Computed values

Task: estimate the r2SCAN+SOC result for the (1 0 1) facet of Ba5Mg4In4 [C2/m] (9.4 Å thick film) (remark: doubtful: the cells may differ in a second way, such as a distortion that only some of them made, so their differences needn't come from the stated change).
Answer: vacuum work function 2.26 eV

Task: estimate the PBEsol result for the (11-20) surface of Fe2Co3Pd3 [P3m1] (5.3 Å film).
Answer: vacuum work function 4.60 eV